Crystal; Space group; Case; Method; Remark; Result
pyrite-type ZnSe2; Pa-3; -; DFT-PBEsol; doubtful: the k-points may have missed a band edge, or a crossing of bands; electron band mass 0.38 mₑ
TaVN2; P-6m2, #187; P-6m2 order with 100% unlike pairs; DFT (LDA); -; near-Fermi-level density of states (DOS, window half-width ≈ 0.4 eV) 0.591 states/eV per atom
SnBi2Te4; I-4m2, #119; +0.5% uniaxial strain along [001]; GFN1-xTB (tight binding); -; V/N 30 Å3/atom
ScCu2AlO4; P-3m1, #164; -; DFT-PBE; -; ΔE_f -2.1 eV/atom
Sn4SSe2Te; Pm, #6; -; rev-vdW-DF2; -; V/N 28 Å3/atom
TiCrC2; R-3m, #166; -; PET-OMat-S (machine-learned potential); without LO-TO splitting; highest-frequency Γ mode without LO–TO splitting 690 cm⁻¹
Sb2Te2S; R3m, #160; -; RPBE+D3; -; hole effective mass (harmonic mean over directions) 0.218 mₑ
Pb2ZrTiO6; Amm2; -; DFT-PBE; doubtful; electron band mass 0.52 mₑ